Computed values

Compound	Symmetry	Method	Atomic volume [A^3/atom]
CuIn2NaSe2Te2	C2	DFT (PBEsol)	29.7
AsCs2F6Rb	Fm-3m	HSE06 hybrid DFT	21.4